DFT results

Within a collision-limit estimate on ωB97M(2)//PBE0-D3(BJ), the gas-phase reaction GeCp2 → GeCp + Cp (remark: not checked against measurements) is found to have a log10 of the upper-bound first-order rate constant (s⁻¹) in the high-pressure limit at 200 °C of -11.9, a log10 of the upper-bound first-order rate constant (s⁻¹) in the high-pressure limit at 300 °C of -6.4 and a log10 of the upper-bound first-order rate constant (s⁻¹) in the high-pressure limit at 400 °C of -2.5. Within r2SCAN-D4//PBE0-D3(BJ), the gas-phase reaction SnMe3(SiMe3) → SnMe3 + SiMe3 is found to have a bond dissociation enthalpy (BDE) at 298 K of 260.2 kJ mol⁻¹. Within HSE06 + Boltzmann transport with a constant relaxation time, Li5Ni3N3 (space group P-62m) (r2SCAN structure) (remark: the same calculation in r2SCAN missed its lab check on Hall coefficients for a constant mean free path; a component's sign depends on the scattering that is assumed; so anisotropic that a polycrystal's value can lie far from the mean; numerically unsure, as it hardly conducts in one direction) is found to have an ordinary RH (B ∥ a, B → 0, 295 K) of -0.303 ×10⁻¹⁰ m³/C, a RH (ordinary, B → 0, B ∥ c, T = 295 K, negative if electron-like) of -15.0 ×10⁻¹⁰ m³/C and an orientation-averaged normal Hall coefficient at 295 K (low field, negative for n-type conduction) of -5.21 ×10⁻¹⁰ m³/C. an adlayer of N(CH3)3 on Al-terminated Al3Ti(110) (1.4 nm² cell) was studied in rev-vdW-DF2 (remark: not checked against measurements; at best metastable in rev-vdW-DF2), where its adsorption energy per adsorbate averaged over the adlayer, 2.9 per square nanometre, negative if bound equals -0.78 eV. Within r2SCAN+rVV10, a dangling bond on an N atom bonded to two Si, near Si3N4/polar-GaN interfaces (3.3 Å into the amorphous Si3N4 from interface 2, the N face, (000-1), of GaN against Si3N4, total charge 0, reaction: N• + H2 → N-H + H) (remark: one path at one site in one model; the released atom ends up bonded, not free; more than one step, with one saddle converged; not checked against measurements) is found to have a relative energy of the transition state (zero: separated neutral dangling bond and H2 gas molecule) of 0.55 eV. Within DFT (r2SCAN), Ti at the coincidence boundary between Mo (110) and hexagonal wurtzite AlN (000-1) terminated by N (most stable site, one solute atom per 0.84 nm², matched at 6:5 surface cells, rotated by 19.5°, AlN strained by 1.4% and -0.6%) (remark: an idealized interface, with no sites tried inside the AlN) is found to have a distance between the titanium solute and its closest nitrogen neighbor of 2.27 Å, a distance between the titanium solute and its closest aluminum neighbor of 2.71 Å, a distance between the titanium solute and its closest molybdenum neighbor of 2.73 Å, a Bader charge of the titanium solute of 1.28 e and a V_Voronoi of the Ti solute of 14.8 Å3. The initial uptake of tricarbonyl(1,3-cyclohexadiene)ruthenium after the inhibitor bis(dimethylamino)dimethylsilane (100 Pa; a layer with a one-molecule gap in each cell wherever it stays) on clean Ru(0001) compared with amorphous SiO2 with an OH density of 4.1 nm⁻² (precursor at 10 Pa) was studied in transition-state theory on rev-vdW-DF2//r2SCAN+rVV10 (no better than guessing on published processes) (remark: this method missed its lab check on sticking probabilities; first steps on ideal surfaces, not a film's selectivity; one patch of a glass that a learned potential made; the limits are for a further step that takes 1 s or no time; the slab has a lower form; this approach missed its lab check on selectivity; uptake on Ru(0001) may be too high; uptake on SiO2 may be too high), where its lower limit of log10 r_uptake(Ru(0001)) − log10 r_uptake(SiO2) at 150 °C equals 15.4 and its upper limit of the log10 uptake-rate ratio Ru(0001)/SiO2 at 150 °C equals 16.9. Within HSE06-D3//r2SCAN+rVV10, GaMe3 adsorbed on fluorinated monoclinic HfO2(001), with 7.6 bridging F per nm² (coverage 0.95 per nm², intact) (remark: not checked against measurements; one of several forms of this termination; the surface is metastable, as it has a lower form) is found to have an electronic adsorption energy ΔE_ads, exothermic negative of -1.18 eV. Within CCSD(T)//PBE0-D3(BJ), the gas-phase reaction SiPh(OMe)3 + H2O → SiPh(OH)(OMe)2 + MeOH (remark: not checked against measurements; the barrier from the reactants' complex may be much higher) is found to have a Δ‡H (one step, 298 K, from separated reactants) of 97.2 kJ mol⁻¹. C2H4 adsorbed on the hydroxylated anatase TiO2 (001) surface (4.7 terminal OH nm⁻²) (coverage 0.78 per nm², intact) was studied in r2SCAN+rVV10 (remark: the real surface's reconstruction is left out), where its shortest adsorbate-surface C(ads)···H(surf) contact (non-bonded) equals 2.19 Å, its maximum change in C–C bond length upon adsorption equals 0.005 Å and its largest Δr(C–H) upon adsorption equals 0.002 Å. Within RPBE//rev-vdW-DF2, the elementary step OSiO* → SiO* + O* on the Ni-terminated (100) surface of δ-Ni2Si (axes b < a < c) (remark: not checked against measurements) is found to have a ΔE of reaction with adsorbates at infinite separation of 0.45 eV. Within r2SCAN+rVV10, SiH2(NHtBu)2 adsorbed on Si(100)-(2×1), with one F on each dimer atom (coverage 0.42 per nm², intact) (remark: not checked against measurements) is found to have an electronic adsorption energy ΔE_ads, exothermic negative of -0.63 eV. The reaction O-[C6H15Si]* + Ru(EtCp)2 → O-Ru(EtCp)* + [C6H15Si]EtCp (Ru(EtCp)2 = bis(ethylcyclopentadienyl)ruthenium) at a full inhibitor layer of butyl(dimethylamino)dimethylsilane (bound by SiMe2(nBu)(NMe2) + H* → SiC6H15* + C2H7N; 2.1 per nm²) on amorphous SiO2 with 4.1 OH per nm² (1.45 nm² cell, gas at 10 Pa) was studied in transition-state theory on HSE06-D3(BJ)//r2SCAN+rVV10 (remark: not checked against measurements; from a constrained structure, not a true saddle; one patch of a glass that a learned potential made; the final products' energy is unknown; the slab has a lower form; with estimated vibrations), where its log10(r_net / s⁻¹) per site at 150 °C, competing reactions neglected equals -49.7, its log10(r_net / s⁻¹) per site at 250 °C, competing reactions neglected equals -40.8 and its log10(r_net / s⁻¹) per site at 350 °C, competing reactions neglected equals -34.8. An O atom (bonded to 3 Ga; 2.66 Å from the defect) at an O vacancy holding two H (charge 0; as two H on metals; the missing O was bonded to 3 Ga; nearest metals Ga at 1.7 Å, Ga at 1.9 Å, Ga at 2.1 Å, Ga at 2.9 Å and Ga at 3.2 Å) in amorphous Ga2O3 was studied in DFT (r2SCAN) (remark: not checked against measurements; a learned potential made the glass; with the core hole its sign may differ), where its initial-state O 1s core-level binding energy shift relative to the O average in the defect-free film equals -0.46 eV and its change in the atom's initial-state O 1s binding energy on introducing the defect equals 0.06 eV. A C–C defect pair (C_Si–C_Si) in beta-Si3N4 (charge +1, spin 1/2, about Cs symmetry, nucleus: N with 1 C at 1.53 Å and 2 Si at 1.76 to 1.77 Å, 2.41 Å from the atom with the most spin, mean of 2 alike) was studied in hybrid DFT (HSE06), where its isotropic ¹⁴N hfcc equals 10.4 MHz, its b(¹⁴N) in A∥ = a + 2b equals 2.26 MHz, its ∫(ρ↑ − ρ↓) dV over the atom's Voronoi cell equals 0.036 electrons, its s-orbital spin population in the atom's PAW sphere equals 0.004 electrons and its p contribution to the site's PAW-sphere spin magnetisation equals 0.026 electrons. self-trapped holes (a peroxide at charge +2) in amorphous InGaZnO4 of low density (5.53 g/cm³) (mean over sites at the top of the valence band) was studied in HSE06 (relaxed in HSE06) (remark: a learned potential made the glass; not checked against measurements, and a related check on crystals missed), where its (2+/0) thermodynamic transition level below the conduction band edge equals 1.81 eV, its (2+/+) thermodynamic transition level below the conduction band edge equals 1.49 eV, its (+/0) thermodynamic transition level below the conduction band edge equals 2.13 eV, its (2+/0) thermodynamic transition level above the valence band edge equals 0.79 eV, its (2+/+) thermodynamic transition level above the valence band edge equals 1.12 eV and its (+/0) thermodynamic transition level above the valence band edge equals 0.47 eV.